Calculated properties

| Formula | Case | Functional | Remark | Result |
|---|---|---|---|---|
| a-Si₃N₄ slab terminated by NH₂ (4.3 nm⁻²) and NH (4.3 nm⁻²) | MoCl5 adsorbed on a full inhibitor layer of CF3COOH (bound by CF3COOH + NH2* → C2O2F3* + NH3; 3.4 per nm²), in-plane cell area 1.16 nm², pressure of the gas 10 Pa | transition-state theory on r²SCAN+rVV10 | not checked against measurements; one patch of a glass that a learned potential made; the slab has a lower form; with estimated vibrations | lg θeq for molecular adsorption at 400 °C, with no reactions considered -8.3 |
| amorphous SiO₂ with 4.1 OH/nm² | tetrakis(dimethylamido)zirconium adsorbed on a full inhibitor layer of acetic acid (bound by AcOH + OH* → C2H3O2* + H2O; 3.4 per nm²), less one molecule per cell,, in-plane cell area 1.45 nm², pressure of the gas 10 Pa | transition-state theory on rev-vdW-DF2//r²SCAN+rVV10 | not checked against measurements; one patch of a glass that a learned potential made; the slab has a lower form; with estimated vibrations | lg θeq for molecular adsorption at 250 °C, with no reactions considered -11.4 |
| amorphous HfO2 with 6.7 OH per nm² | benzenethiol adsorbed, 1.19 nm² cell, gas at 10 Pa | transition-state theory on ωB97M-V//r²SCAN+rVV10 | not checked against measurements; one patch of a glass that a learned potential made | lg θeq for molecular adsorption at 250 °C, with no reactions considered -3.8 |
| W (110), bare | tetrakis(ethylmethylamido)hafnium adsorbed on a full inhibitor layer of 3-hexyne (bound by hexyne → C6H9* + ½ H2; 3.4 per nm²), less one molecule per cell,, in-plane cell area 1.48 nm², pressure of the gas 10 Pa | transition-state theory on optB88-vdW//r²SCAN+rVV10 | not checked against measurements; with estimated vibrations | lg θeq for molecular adsorption at 250 °C, with no reactions considered -5.6 |